Simulation summary

LiSc2NbO6 (space group R3) / DFT (PBEsol) / lowest photon energy hν with α ≥ 10 μm⁻¹: 3.934 eV / power reflection coefficient at 589 nm: 16.31 % / optical constant n at 589 nm: 2.355 / imaginary refractive index (589 nm): 0.000 / optical constant n at 193 nm: 2.119 / imaginary refractive index (193 nm): 1.293
Zr2PtS6 (space group P-31m), +2% biaxial strain in the (0001) plane / HSE06+D3 / lowest photon energy hν with α ≥ 10 μm⁻¹: 2.405 eV / power reflection coefficient at 589 nm: 30.16 % / optical constant n at 589 nm: 3.436 / imaginary refractive index (589 nm): 0.006 / optical constant n at 193 nm: 1.957 / imaginary refractive index (193 nm): 1.812
Ag3P11 (space group Cm, no. 8), biaxially strained by -1% in the (100) plane / DFT (PBEsol) / lowest photon energy hν with α ≥ 10 μm⁻¹: 1.621 eV / power reflection coefficient at 589 nm: 43.46 % / optical constant n at 589 nm: 4.501 / imaginary refractive index (589 nm): 1.257 / optical constant n at 193 nm: 1.627 / imaginary refractive index (193 nm): 2.313
Zn3Cd2S4Te (space group R3m, no. 160) / M08-SO / lowest photon energy hν with α ≥ 10 μm⁻¹: 4.651 eV / power reflection coefficient at 589 nm: 16.59 % / optical constant n at 589 nm: 2.374 / imaginary refractive index (589 nm): 0.012 / optical constant n at 193 nm: 3.135 / imaginary refractive index (193 nm): 0.922